DFT results

Experimentally, As (R-3m) has a = 3.76, c = 10.548 Å (α (metallic, rhombohedral), 299 K) and a density of 5.78 g/cm³ (rhombohedral). We ran r2SCAN+D3(BJ) on gray As (R-3m) and found that its unit-cell edge length a is 3.756 angstrom, its lattice parameter c is 10.62 angstrom, its crystal density is 5.752 g cm⁻³, its mean nearest-neighbour (NN) spacing is 2.512 angstrom and its average interlayer spacing is 3.540 angstrom.
We ran optB88-vdW on an Al$_{3}$IrHf$_{3}$Si$_{2}$(10-10) slab (P-62m) (17.0-Å-thick slab) and found that its DOS near E$_{F}$ (about ±0.2 eV) is 0.577 states/eV per atom.